Crystal  Symmetry  Case  Method  Remark  E_form [eV atom⁻¹]
Co4NbSc3  P4/mmm  -  DFT (PBEsol)  -  -0.29
BCCoSc  Pm  Pm order with 100% unlike pairs  DFT (r2SCAN)  -  -0.39
YNiAl4Ge2  R-3m  -  DFT (PBEsol)  -  -0.52
ordered Ba0.5Sr0.5PtSi  P-6m2  -  OFR2  doubtful: it includes the strain energy of another functional's geometry  -0.87
Ag3AlMn2  P4mm  -  PET-OMat-S (machine-learned potential)  -  0.08
AsBaPd  P-6m2  -  hybrid DFT (HSE06)  -  -1.11
BCr2  I4/mcm  -  MACE-MPA-0 (machine-learned potential)  -  -0.38
CaIn2Te4  I422  -  PET-OMat-S (machine-learned potential)  -  -0.64
C2PSiTa4  P-6m2  -  DFT (PBEsol)  -  -0.72
Ir5MnV4  P4/mmm  -  MACE-MPA-0 (machine-learned potential)  -  -0.44
ordered InP0.75As0.25  R3m  -  PET-OMat-S+D3(BJ) (machine-learned potential)  -  -0.18
ordered GaTe0.25Se0.75  Cm  -  SCAN+rVV10  doubtful: it includes the strain energy of another functional's geometry  -0.52